Computed values

NbSe4Te (P2_1/c, no. 14) by vdW-DF3-opt2 -> formation energy from the elements -0.39 eV per atom
Be2PoTe (I-42d, no. 122) by r2SCAN+rVV10 -> formation energy from the elements -0.29 eV per atom
4H-GaN (P6_3mc, no. 186) by hybrid DFT (HSE06) -> formation energy from the elements -0.56 eV per atom
MoReGe3As (Cm) by DFT (r2SCAN) -> formation energy from the elements -0.05 eV per atom
O6Pt2Ti (Pbcn, no. 60) by r2SCAN+U -> formation energy from the elements -1.55 eV per atom
CsCuSe4TiZn (Pc, no. 7) by HSEsol -> formation energy from the elements -1.06 eV per atom
VFe3 (Fm-3m) by revTPSS -> formation energy from the elements -0.14 eV per atom
BRe2 (P6_3/mmc, no. 194) by optB86b-vdW -> formation energy from the elements -0.21 eV per atom